First-principles data

Crystal	Symmetry	System	Method	Remark	Result	experiment
ScHOSe	Cmc21	-	r2SCAN+D3(BJ)	doubtful	CBM effective mass 1.82 m₀	-
Au2NiPd3	No. 123	spins alternating (110) planes	BLYP	doubtful: it includes the strain energy of another functional's geometry	energy with respect to the ferromagnetically initialized state 54.22 meV per Ni atom	-
cubic Laves phase Co2Y	No. 227	-	rev-vdW-DF2	-	magnetization M 0.46 Bohr magnetons per atom	Co2Y (amorphous): saturation moment per atom 1.07 μB (per Co atom, extrapolated to 0 K)
ordered Zn0.5Cd0.5Te	No. 115	-	r²SCAN	-	volume per atom 31.8 Å3/atom	-